[LAK] LiPd₂ [Fd3̄m, cubic], neutral point defect Pd(Li), 24-atom cell, Li-rich (remark: doubtful: it includes the strain energy of another functional's geometry): defect formation enthalpy ΔHf = 1.27 eV
[r2SCAN+SOC] BaAu₂Ga₂ [I4/mmm, tetragonal], neutral point defect V(Ga), 25-atom cell, from the pure elements (remark: doubtful: it includes the strain energy of another functional's geometry): defect formation enthalpy ΔHf = 0.95 eV
[DFT-r2SCAN] SrAl [Cmcm, orthorhombic], neutral point defect Cᵢ, 32-atom cell, Al-rich: defect formation enthalpy ΔHf = 0.77 eV
[DFT-r2SCAN] ordered V₂In₀.₅Al₀.₅C [P6̄m2, hexagonal], neutral point defect In(Al), 32-atom cell, from the pure elements: defect formation enthalpy ΔHf = 0.67 eV
[DFT-r2SCAN] TaNbNi [Fmmm, orthorhombic], neutral point defect V(Ta), 36-atom cell, from the pure elements: defect formation enthalpy ΔHf = 3.48 eV
[DFT-r2SCAN] Ti₆TaAlC₄ [P6̄m2, hexagonal], neutral point defect Hᵢ, 48-atom cell, from the pure elements: defect formation enthalpy ΔHf = -0.75 eV
[SevenNet-0 (machine-learned potential)] La₂Pd₄InGe₃ [P4̄m2, tetragonal], neutral point defect Pd(Ge) (4-fold site), 30-atom cell, from the pure elements: defect formation enthalpy ΔHf = -0.06 eV
[r2SCAN+SOC] AgCu₇ [Cmmm, orthorhombic], neutral point defect Ag(Cu) (site 3 of 3), 32-atom cell, Cu-rich (remark: doubtful: it includes the strain energy of another functional's geometry): defect formation enthalpy ΔHf = -0.05 eV
[DFT-r2SCAN] W₂Fe₃P [P6₃/mmc, hexagonal], neutral point defect V(P), 36-atom cell, from the pure elements: defect formation enthalpy ΔHf = 2.79 eV
[DFT-r2SCAN] HfTi₅C₃N₃ [P4mm, tetragonal], neutral point defect V(Hf), 48-atom cell, from the pure elements: defect formation enthalpy ΔHf = 6.09 eV
[DFT-r2SCAN] RaThN₂ [P6₃/mmc, hexagonal], neutral point defect V(Th), 32-atom cell, from the pure elements: defect formation enthalpy ΔHf = 10.20 eV
[DFT-r2SCAN] Mg₄YPt₅ [P4/mmm, tetragonal], neutral point defect V(Pt) (site 1 of 3), 40-atom cell, from the pure elements: defect formation enthalpy ΔHf = 1.95 eV
[optB86b-vdW] K₂Cd₃SnP₄ [P1, triclinic], neutral point defect Cuᵢ, 30-atom cell, from the pure elements (remark: doubtful: it includes the strain energy of another functional's geometry): defect formation enthalpy ΔHf = 0.92 eV
[rVV10] ordered MoS₀.₂₅Se₁.₅Te₀.₂₅ [Pm, monoclinic], neutral point defect V(Mo) (site 3 of 4), 24-atom cell, from the pure elements (remark: doubtful: the cell, or its vacuum, may be too small for this result): defect formation enthalpy ΔHf = 3.74 eV
[WC] Sr₂CoReO₆ [P2₁/c, monoclinic], neutral point defect Co(Sr), 40-atom cell, from the pure elements (remark: not the ground state; doubtful: it includes the strain energy of another functional's geometry): defect formation enthalpy ΔHf = 6.92 eV
[PET-OMat-S (machine-learned potential)] Mn₅Co₃ [Cmmm, orthorhombic], neutral point defect Mn(Co) (next to 2 Co and 10 Mn), 32-atom cell, Mn-rich: defect formation enthalpy ΔHf = 0.04 eV
[DFT-HSE06] Sr₂MgRhO₆ [I4/m, tetragonal], neutral point defect V(Sr), 30-atom cell, from the pure elements (remark: not the ground state; doubtful: it includes the strain energy of another functional's geometry): defect formation enthalpy ΔHf = 9.57 eV
[PET-OMat-S (machine-learned potential)] ordered PbS₀.₈₇₅Se₀.₁₂₅ [Cmmm, orthorhombic], neutral point defect Se(S) (site 3 of 3), 32-atom cell, from the pure elements: defect formation enthalpy ΔHf = 0.03 eV
[MS-PBEl] Ti4InN2S [P-6m2], neutral S vacancy, 32-atom cell, from the pure elements (remark: doubtful: it includes the strain energy of another functional's geometry): defect formation enthalpy ΔHf = 3.08 eV
[DFT-r2SCAN] ScHf2NiCu2Al3 [Amm2], neutral Sc vacancy, 36-atom cell, from the pure elements: defect formation enthalpy ΔHf = 3.88 eV
[DFT-PBEsol] Ba3SrMg4 [P4/mmm], neutral H interstitial, 32-atom cell, from the pure elements: defect formation enthalpy ΔHf = -0.53 eV
[GAM] copper(III) oxide (Cu₂O₃) [Cmmm, orthorhombic], neutral point defect V(Cu) (site 1 of 3), 30-atom cell, Cu-rich (remark: doubtful: it includes the strain energy of another functional's geometry): defect formation enthalpy ΔHf = 4.19 eV
[PET-MAD-S 1.6 (machine-learned potential)] ordered GaP₀.₁₂₅As₀.₅Sb₀.₃₇₅ [Cm, monoclinic], neutral point defect P(Sb) (site 1 of 3), 32-atom cell, from the pure elements: defect formation enthalpy ΔHf = -0.45 eV
[r2SCAN+rVV10] NaBiHf2O6 [R3], neutral O vacancy (2-fold site), 40-atom cell, from the pure elements: defect formation enthalpy ΔHf = 5.55 eV